Calculated properties

1. triclinic Ga₅Al₂As₂Sb₅ in P1, no. 1, bismuth substituting for antimony (site 1 of 5), site fraction 1/10: HSE06 calculated widest gap near the Fermi level 0.660 eV, calculated gap between filled and empty levels 0.660 eV
2. rhombohedral ordered Mg₀.₄Cd₀.₂Zn₀.₄Se in R3m, no. 160: SevenNet-0 (machine-learned potential) (remark: without LO-TO splitting) highest zone-center phonon 290 cm-1
3. Ca2Cu4PtGe3 in P-4m2: r2SCAN+SOC density of states within about 0.4 eV of the Fermi level 0.376 states/eV per atom
4. orthorhombic YCu₃Al₂ in Cmcm, no. 63: r2SCAN density of states within about 0.4 eV of the Fermi level 0.387 states/eV per atom
5. monoclinic ordered Na₀.₅Li₁.₅MnBr₂Cl₂ in Pm, no. 6: HSE06 shear modulus (Hill average) 11.63 GPa, Young's modulus (Hill average) 29.38 GPa, largest spin moment on one atom 4.629 μB, energy of mixing from Li2MnBr2Cl2 and Na2MnBr2Cl2 in the Pmm2 structure -0.392 meV/atom, Poisson's ratio (Hill average) 0.264, longitudinal speed of sound in a polycrystal 3.402 km/s
6. triclinic Y₃RhSi₃ in P-1, no. 2, neutral yttrium self-interstitial, 28-atom cell, chemical potentials of the pure elements: PBEsol formation energy 4.0 eV
7. WC-type tantalum(III) nitride(11-20) surface, film 5.9 angstroms in thickness: r2SCAN+rVV10 work function 4.6 eV [experimental value: TaN (phase not stated): work function 4.3 eV (film, approximate, gate metal)]
8. orthorhombic TiMo₂Ge₆ in C222, no. 21, neutral molybdenum-site vacancy, 36-atom simulation cell: r2SCAN density of states within about 0.4 eV of the Fermi level 0.386 states/eV per atom
9. TiTaCo2Al4 in P4mm: PET-OMat-S (machine-learned potential) elastic constant C44 70.30 GPa, Poisson's ratio (Hill average) 0.256
10. V3Co7 in C2/m: MEAM (force field) (remark: without LO-TO splitting) highest zone-center phonon 234 cm-1
11. triclinic Rh₂CoNi₅Ag₄ in P1, no. 1: PET-OMat-S (machine-learned potential) volume 14 Å³/atom
12. monoclinic Y₆AsSb₅ in C2/m, no. 12: r2SCAN shortest distance between two atoms 2.979 Å